Calculated properties

Ag at the Σ = 9 (221)[1-10] symmetric tilt grain boundary in fcc Rh, substitutional at Rh site, 2.31 solute atoms/nm²; r²SCAN; minimum Ag-Rh distance: 2.69 angstrom; Bader charge on the silver solute: 0.07 e; grain boundary expansion relative to the clean boundary, measured along the boundary normal: 0.06 angstrom